{"compound": "amorphous In-Ga-Zn oxide (In:Ga:Zn = 2:1:3)", "system": "36 Zn atoms, defect-free, quenched sample 7", "method": "DFT (r2SCAN)", "remark": "such values missed their lab check; a learned potential made the glass", "mean size of the quadrupole coupling C_Q of ⁶⁷Zn (over all) [MHz]": 22.0, "mean size of the quadrupole coupling C_Q of ⁶⁷Zn (over the 30 bonded to 4 O) [MHz]": 22.1, "mean size of the quadrupole coupling C_Q of ⁶⁷Zn (over the 5 bonded to 5 O) [MHz]": 15.8}